First-principles data

Task: estimate the hybrid DFT (HSE06) result for CaLaAuCd (F-43m) (remark: doubtful: it includes the strain energy of another functional's geometry).
Answer: formation energy per atom -0.55 eV/atom

Q: What does BEEF-vdW give for Mg4 Ru1 Zn3 (P4/mmm)?
A: The formation energy per atom is -0.07 eV/atom.

Task: estimate the hybrid DFT (HSE06) result for Hf1 O5 Pb1 Si1 (C2/c) ((100) plane strained biaxially by +0.75%).
Answer: calculated band-gap energy 4.70 eV

Q: What does rev-vdW-DF2 give for Pb2 Se1 Te1 (P4/nmm)?
A: The cell volume per atom is 32.0 Å3/atom.